DFT results

Within r2SCAN, Ca₂MgO₃ (P3̄m1) is found to have a Mg NQCC (absolute value) of 3.29 MHz and a highest nuclear quadrupole resonance frequency of magnesium of 0.986 MHz.
Within r2SCAN, SrCaLa₂Rh (P4/mmm) is found to have a Ca NQCC (absolute value) of 5.81 MHz, a highest nuclear quadrupole resonance frequency of calcium of 1.25 MHz, a Vzz(La) of -4.30 ×10²¹ V/m², an asymmetry parameter η of the La EFG tensor of 0.68, a La NQCC (absolute value) of 21.4 MHz and a highest nuclear quadrupole resonance frequency of lanthanum of 4.37 MHz.
BaLaAg₂Sb₂ (P3̄m1) was studied in r2SCAN+rVV10, where its La NQCC (absolute value) equals 7.08 MHz, its highest nuclear quadrupole resonance frequency of lanthanum equals 1.52 MHz, its Vzz(Ag) equals 12.0 ×10²¹ V/m², its asymmetry parameter η of the Ag EFG tensor equals 0.00, its Vzz(Sb) equals -11.9 ×10²¹ V/m² and its asymmetry parameter η of the Sb EFG tensor equals 0.00.
Within r2SCAN, Nb₂V₃Mo (R3̄m) is found to have a V NQCC (absolute value) of 1.82 MHz, a highest nuclear quadrupole resonance frequency of vanadium of 0.383 MHz, a Vzz(Mo) of 13.9 ×10²¹ V/m², an asymmetry parameter η of the Mo EFG tensor of 0.00, a Mo NQCC (absolute value) of 7.41 MHz and a highest nuclear quadrupole resonance frequency of molybdenum of 2.22 MHz.
Within r2SCAN+rVV10, C₇H₇ClCuN (P2₁/c) is found to have a Cu NQCC (absolute value) of 16.4 MHz, a highest nuclear quadrupole resonance frequency of copper of 8.50 MHz, a Vzz(Cl) of 8.92 ×10²¹ V/m², an asymmetry parameter η of the Cl EFG tensor of 0.62, a Cl NQCC (absolute value) of 17.6 MHz and a highest nuclear quadrupole resonance frequency of chlorine of 9.36 MHz.
Within r2SCAN, K₂AsOF₅ (I4mm) is found to have an As NQCC (absolute value) of 113 MHz, a highest nuclear quadrupole resonance frequency of arsenic of 56.3 MHz, a Vzz(O) of 15.4 ×10²¹ V/m², an asymmetry parameter η of the O EFG tensor of 0.00, an O NQCC (absolute value) of 9.51 MHz and a highest nuclear quadrupole resonance frequency of oxygen of 2.85 MHz.
Within r2SCAN, CsSeO₂Cl (P2₁/m) is found to have an O NQCC (absolute value) of 7.19 MHz and a highest nuclear quadrupole resonance frequency of oxygen of 1.96 MHz.
C₁₉H₁₃Br₂N₃O₂ (C2/c) was studied in r2SCAN+rVV10, where its Br NQCC (absolute value) equals 545 MHz and its highest nuclear quadrupole resonance frequency of bromine equals 273 MHz.
Within r2SCAN, BaZn4Ge3 (P4/mmm) is found to have a Zn NQCC (absolute value) of 4.56 MHz and a highest nuclear quadrupole resonance frequency of zinc of 1.23 MHz.
Within r2SCAN+U, KMgUBr₆ (P3̄1c) is found to have a Mg NQCC (absolute value) of 0.592 MHz, a highest nuclear quadrupole resonance frequency of magnesium of 0.178 MHz, a Vzz(Br) of -10.2 ×10²¹ V/m², an asymmetry parameter η of the Br EFG tensor of 0.44, a Br NQCC (absolute value) of 76.4 MHz and a highest nuclear quadrupole resonance frequency of bromine of 39.4 MHz.
Ba₂ZnZrSe₅ (Cmc2₁) was studied in r2SCAN+rVV10, where its Zr NQCC (absolute value) equals 27.0 MHz and its highest nuclear quadrupole resonance frequency of zirconium equals 7.93 MHz.
Within r2SCAN, CaVNiP₂ (I4̄m2) is found to have a V NQCC (absolute value) of 3.05 MHz, a highest nuclear quadrupole resonance frequency of vanadium of 0.654 MHz, a Vzz(Ni) of 1.98 ×10²¹ V/m², an asymmetry parameter η of the Ni EFG tensor of 0.00, a Ni NQCC (absolute value) of 7.77 MHz and a highest nuclear quadrupole resonance frequency of nickel of 3.89 MHz.